CaNiAs (P-6m2) by r²SCAN → states at the Fermi level 0.56 per eV per atom
Fe2CoCuN (P4/mmm) by r²SCAN → volume 10.7 Å³/atom
RaMnN2 (#64) by r²SCAN → states at Fermi level with spin-orbit coupling 0.28 per eV per atom
Hf4PdCu (#123) by r²SCAN → states at Fermi level with spin-orbit coupling 0.60 per eV per atom
Na4Ce3BiS8 (#166) by r²SCAN → energy above hull 0.0 meV/atom, cohesive energy 4.42 eV/atom, density 4.12 g/cm³, formation energy with spin-orbit coupling -1.766 eV/atom
K2ZnGeF6 (#148) by r²SCAN → quadrupole coupling size (Zn) 0.759 MHz, highest NQR line (Zn) 0.228 MHz, field gradient Vzz (Ge) 0.33 ×10²¹ V/m², field gradient's asymmetry (Ge) 0.00, quadrupole coupling size (Ge) 1.58 MHz, highest NQR line (Ge) 0.264 MHz
C6H20CuNiO16 (#2) by r2SCAN+U+rVV10 → elastic constant (C45) -0.5 GPa, elastic constant (C46) -1.6 GPa, elastic constant (C56) -1.6 GPa
ScTi2Rh3 (#123) by r²SCAN → mean interband ε2 from 800 to 2500 nm 32
C4H4CuN3O3 (#62) by HSE06 → calculated band gap 2.18 eV
BaPtSn4 (#63) by r²SCAN → nearest neighbours (Pt–Sn) 2.68 Å, nearest neighbours (Sn–Sn) 3.09 Å, nearest neighbours (Ba–Sn) 3.45 Å
Sr2CaYS4 (#10) by r²SCAN → unscreened plasma energy of free electrons 3.43 eV, least unscreened plasma energy over polarisations 3.23 eV, lowest plasmon 1.63 eV, width of clear window above plasmon 2.37 eV, sunlight absorbed by an opaque piece 66 %, daylight through a 10 nm film 95 %
YPtGa2 (#63) by r²SCAN → states at the Fermi level per eV per atom of its element (Y 4d) 0.58, states at the Fermi level per eV per atom of its element (Pt 5d) 0.18, states at the Fermi level per eV per atom of its element (Ga 4s) 0.024, states at the Fermi level per eV per atom of its element (Ga 4p) 0.24
RbBiAuCl6 (#5) by r2SCAN+rVV10 → nearest neighbours (Au–Cl) 2.43 Å, nearest neighbours (Bi–Cl) 2.59 Å, nearest neighbours (Rb–Cl) 3.21 Å
C8H34Co4N4O18P6 (P-1) by r2SCAN+rVV10 → elastic constant (C24) 1.0 GPa, elastic constant (C25) -0.1 GPa, elastic constant (C26) 1.8 GPa, elastic constant (C34) 2.1 GPa, elastic constant (C35) -2.3 GPa, elastic constant (C36) 1.7 GPa
Nb5Rh4Zn (P4/mmm) by r²SCAN → states at the Fermi level per eV per atom of its element (Nb 4d) 0.98, states at the Fermi level per eV per atom of its element (Rh 4d) 0.40, states at the Fermi level per eV per atom of its element (Zn 3d) 0.021
GaTa2F11 (Ibam) by r²SCAN → electron density of states mass 5.3 m_e, effective density of conduction states at 300 K 3.1e+20 per cm³, distance to the next conduction band 0.07 eV, hole mass 2.5 m_e, hole density of states mass 2.7 m_e, effective density of valence states at 300 K 1.1e+20 per cm³
LaSc5In4 (P4/mmm) by r²SCAN → reflectance (450 nm) 56 %, reflectance (550 nm) 56 %, reflectance (633 nm) 56 %, reflectance (650 nm) 56 %
V3Fe2Pt3 (#71) by r²SCAN → field gradient Vzz (Fe) 0.90 ×10²¹ V/m², field gradient's asymmetry (Fe) 0.61
pyrochlore thulium titanate by r²SCAN → shear modulus 115 GPa, Young's modulus 292 GPa, Poisson ratio 0.27, density 7.26 g/cm³, hydrostatic bulk modulus 212 GPa, universal anisotropy index 0.04; vs experiment: density 7010 kg/m³, or 7.01 g/cm³
HoRh3C (#221) by r²SCAN → plasma frequency 1.96 eV, rms Fermi velocity 4.80 ×10⁵ m/s, resistivity times mean free path 72.7 ×10⁻¹⁶ Ω m²
C14H36Cd2Cl8N6 (#2) by r2SCAN+rVV10 → mean electron effective mass 1.90 m_e
Ag3RhBr2F6 (#12) by r²SCAN → mean spins with what they induce (Rh) 1.55 μB
Co3Mn2Cr3O16 (#8) by r2SCAN+U → electron density of states mass 1.8 m_e, effective density of conduction states at 300 K 5.8e+19 per cm³, distance to the next conduction band of its spin 0.07 eV, distance to the conduction bottom of the other spin 0.45 eV, hole mass 2.9 m_e, hole density of states mass 2.3 m_e
KAgC2 (P4/mmm) by r2SCAN+SOC → valence spin splitting 0.00 meV, valence spin splitting coefficient α 0.00 eV Å, conduction spin splitting 0.00 meV, conduction spin splitting coefficient α 0.00 eV Å
YZr5 (#189) by r²SCAN → field gradient Vzz (Y) 4.85 ×10²¹ V/m², field gradient's asymmetry (Y) 0.00
Y3Rh2Pd (#123) by r²SCAN → unscreened plasma energy of free electrons 4.86 eV, least unscreened plasma energy over polarisations 4.43 eV, lowest plasmon 11.26 eV, plasmonic quality −ε1/ε2 at 633 nm 0.57, sunlight absorbed by an opaque piece 39 %, daylight through a 10 nm film 46 %
Rb3Tl3GeI8 (#166) by r2SCAN+rVV10 → energy above hull 47 meV/atom, cohesive energy 2.68 eV/atom, density 4.62 g/cm³, formation energy with spin-orbit coupling -0.953 eV/atom
Mg2In3VS8 (#166) by r2SCAN shifted to the HSE06 gap → refractive index at long wavelengths 2.35, electronic permittivity 5.53, refractive index at 589 nm 2.50, birefringence at long wavelengths 0.080, birefringence at 589 nm 0.147, onset of direct absorption at 1 per μm 2.30 eV
Sr3NiIn3 (#12) by r²SCAN → electrons per atom (filled shells, Ni 3d) 9.0, band centre from the Fermi level (filled shells, Ni 3d) -1.39 eV, electrons per atom (filled shells, In 5s) 1.5, band centre from the Fermi level (filled shells, In 5s) -5.30 eV, electrons per atom (filled shells, In 5p) 2.7, band centre from the Fermi level (filled shells, In 5p) -1.57 eV
VCr3 (#225) by r²SCAN → volume 12.8 Å³/atom
TiMoRh6 (P4/mmm) by r²SCAN → elastic constant (C11) 519 GPa, elastic constant (C12) 112 GPa, elastic constant (C13) 193 GPa, elastic constant (C33) 442 GPa, elastic constant (C44) 202 GPa, elastic constant (C66) 116 GPa
Ba6GeP2 (#12) by r2SCAN+rVV10 → field gradient Vzz (Ge) -0.76 ×10²¹ V/m², field gradient's asymmetry (Ge) 0.31, quadrupole coupling size (Ge) 3.62 MHz, highest NQR line (Ge) 0.599 MHz, field gradient Vzz (P) -0.62 ×10²¹ V/m², field gradient's asymmetry (P) 0.62